compound	case	theory	remark	QTAIM charge of the attacked Ta center [e]	q_Bader(leaving O) [e]
amorphous Ta2O5	reaction Ta-O + H2O → Ta-OH + H-O of one molecule with one Ta-O bond, at one 1.85 Å bond picked for a low transition state, with the attacked Ta bonded to 5 O, and the leaving O to 2 Ta at an angle of 134° to the bond, before the molecule comes	r2SCAN+rVV10	a learned potential made the glass	2.92	-1.15